When substitutional N at the O site in amorphous InGaZnO<sub>4</sub> quenched at 270 K/ps is calculated with HSE06 (relaxed in HSE06) (remark: a learned potential made the glass; not checked against measurements, and a related check on crystals missed), the standard deviation over sites of the effective correlation energy U is 0.53 eV.